Simulation summary

## gas-phase ligand exchange Hf(N(CH3)2)3Cp + Si2H6 → HfH(N(CH3)2)2Cp + CH3N(CH3)SiH2SiH3
ωB97X-D3(BJ) results
length of the newly formed Hf–H bond in the first product: 1.88 angstrom
Mayer bond order of the new Hf-H bond in the first product: 0.98
Hirshfeld partial charge on the Hf atom of the first product: 0.54 e
Si–N internuclear separation for the new bond in the second-listed product: 1.72 angstrom
MBO of the newly formed Si–N bond in product 2: 1.12
Hirshfeld charge of the reaction-site Si atom in the second product: 0.26 e